aqueous [VOF3(OH)]²⁻, distorted trigonal bipyramidal, doublet by B3LYP-D4/C-PCM with no outer waters => shortest bond length from V to F 1.905 Å, longest bond length from V to F 1.929 Å, bond length from V to oxo 1.625 Å, bond length from V to hydroxide 1.916 Å